First-principles data

r²SCAN ΔSCF on r²SCAN+rVV10 geometries run on α-cristobalite SiO2(101) with 4.9 single silanols per nm², Sb atom (in C8H23OSb2Si2; bonded to 2 Si and Sb) of the adsorbed product of the step O-Sb(OEt)2* + Sb(SiMe3)3 → O-Sb(OEt)(Sb(SiMe3)2)* + SiMe3(OEt) (earlier: Sb(OEt)3 binds at O-H and loses OEt as EtOH), coverage 0.61 per nm² (remark: not checked against measurements; the product may have lower forms; less sure, as electrons probably drifted into a level that the hole pulls down) finished: core-level Sb 3d5/2 binding-energy shift (relative to Sb bonded to 3 Si in gaseous Sb(SiMe3)3) = 0.46 eV, final-state (screening) part of the Sb 3d5/2 shift (relative to Sb bonded to 3 Si in gaseous Sb(SiMe3)3) = -0.70 eV